DFT results

NiCr3(PO4)4 in No. 6 / r2SCAN+U and HSE06 / elastic constant (C11): 163 GPa / elastic constant (C12): 31.6 GPa / elastic constant (C13): 55.4 GPa / elastic constant (C22): 195 GPa / elastic constant (C23): 23.1 GPa / elastic constant (C33): 176 GPa
Ca2GeSiN4 in No. 82 / DFT (r2SCAN) / elastic constant (C11): 334 GPa / elastic constant (C12): 73.3 GPa / elastic constant (C13): 105 GPa / elastic constant (C33): 128 GPa / elastic constant (C44): 104 GPa / elastic constant (C66): 34.8 GPa
delta-gallium monoselenide in No. 186 / r2SCAN+rVV10 and r2SCAN / elastic constant (C11): 104 GPa / elastic constant (C12): 27.7 GPa / elastic constant (C13): 9.8 GPa / elastic constant (C33): 33.0 GPa / elastic constant (C44): 9.1 GPa
Rb3SmP2S8 in No. 4 / r2SCAN+rVV10 and r2SCAN / elastic constant (C11): 31.4 GPa / elastic constant (C12): 10.1 GPa / elastic constant (C13): 22.1 GPa / elastic constant (C22): 55.3 GPa / elastic constant (C23): 8.0 GPa / elastic constant (C33): 32.4 GPa
InSb(P2O7)2 in No. 33 / DFT (r2SCAN) / elastic constant (C11): 131 GPa / elastic constant (C12): 21.1 GPa / elastic constant (C13): 22.1 GPa / elastic constant (C22): 167 GPa / elastic constant (C23): 22.1 GPa / elastic constant (C33): 146 GPa
Cs4Cu3F10 in No. 5 / r2SCAN and HSE06 / elastic constant (C11): 52.5 GPa / elastic constant (C12): 22.4 GPa / elastic constant (C13): 25.5 GPa / elastic constant (C22): 52.8 GPa / elastic constant (C23): 20.9 GPa / elastic constant (C33): 47.1 GPa
Ba3Fe2Ge4O14 in No. 5 / r2SCAN+U and HSE06 / elastic constant (C44): 50.1 GPa / elastic constant (C55): 47.8 GPa / elastic constant (C66): 30.6 GPa / elastic constant (C15): 6.5 GPa / elastic constant (C25): -20.9 GPa / elastic constant (C35): 2.9 GPa
Ag2CdSiTe2Se2 in No. 42 / r2SCAN+rVV10 and r2SCAN / elastic constant (C44): 13.3 GPa / elastic constant (C55): 18.8 GPa / elastic constant (C66): 8.7 GPa
pirquitasite (AZTS) in No. 82 / DFT (r2SCAN) / elastic constant (C11): 77.5 GPa / elastic constant (C12): 55.9 GPa / elastic constant (C13): 54.7 GPa / elastic constant (C33): 71.7 GPa / elastic constant (C44): 21.7 GPa / elastic constant (C66): 27.4 GPa
h-terbium indate / DFT (r2SCAN) / elastic constant (C11): 231 GPa / elastic constant (C12): 120 GPa / elastic constant (C13): 118 GPa / elastic constant (C33): 274 GPa / elastic constant (C44): 71.4 GPa
BaMoO3 in C2221 / r2SCAN+U and PBEsol+U / elastic constant (C44): 45.2 GPa / elastic constant (C55): 39.6 GPa / elastic constant (C66): 58.2 GPa
Ba3SrMg4F16 in No. 8 / DFT (r2SCAN) / elastic constant (C46): -11.2 GPa
NH4FePO4·H2O in No. 7 / r2SCAN+U+rVV10 and HSE06 / elastic constant (C46): 2.7 GPa
SrCaTi2O6 in Pmc21 / DFT (r2SCAN) / elastic constant (C11): 314 GPa / elastic constant (C12): 123 GPa / elastic constant (C13): 101 GPa / elastic constant (C22): 291 GPa / elastic constant (C23): 65.8 GPa / elastic constant (C33): 257 GPa
AgInGeTe4 in I-4 / r2SCAN+rVV10 and r2SCAN / elastic constant (C16): 1.1 GPa
ordered Mg0.125Zn0.875O in No. 8 / DFT (r2SCAN) / elastic constant (C44): 41.1 GPa / elastic constant (C55): 39.7 GPa / elastic constant (C66): 39.8 GPa / elastic constant (C15): 0.0 GPa / elastic constant (C25): -0.2 GPa / elastic constant (C35): 0.2 GPa